{"formula": "β-Si3N4(0001) with 6.0 OH and 6.0 NH per nm²", "case": "surface N atom (bonded to 2 H and 2 Si; donating 2 H bonds to O; 1.3 Å below the adsorbate-free surface's top heavy atom) beside intact adsorbed BCl3, coverage 0.67 per nm²", "xc": "PBEsol ΔSCF on r²SCAN+rVV10 geometries", "remark": "its lab check passed, but had no case like this; the surface is metastable, as it has a lower form; a bond of the surface opens", "N 1s core-level binding energy (CLBE, from the surface's pre-adsorption vacuum level, aligned to one measured peak) [eV]": 405.57, "N 1s chemical shift referenced to the substrate's own N 1s line [eV]": 2.65}
{"formula": "clean m-HfO2(-111)", "case": "N atom (in C2H6N; bonded to 2 C, and to Hf of the surface) of the adsorbed product of the step Zr(NMe2)4 → Zr(NMe2)3* + NMe2*, coverage 0.76 per nm²", "xc": "PBEsol ΔSCF on r²SCAN+rVV10 geometries", "remark": "its lab check passed, but had no case like this; the product may have lower forms", "N 1s core-level binding energy (CLBE, from the surface's pre-adsorption vacuum level, aligned to one measured peak) [eV]": 402.31}